| crystal | space group | system | theory | result |
|---|---|---|---|---|
| hexagonal Zr3Ir2AuAl3 | P-62m | (10-10) surface plane, 18.9 Å thick film | BEEF-vdW | mean density of states in a window of roughly ±0.2 eV centred on E_F 0.507 states/eV per atom |
| hexagonal Zr12C6AsP2Se3 | P-62m | - | HSE06 | calculated band gap 0.00 eV |